First-principles data

Q: What does r2SCAN+D3(BJ) give for AgAlGeSe3S (P1) (remark: doubtful: it includes the strain energy of another functional's geometry)?
A: The energy of mixing from AgAlGeSe4 and AgAlGeS4 in the I-4 structure is 2.946 meV/atom.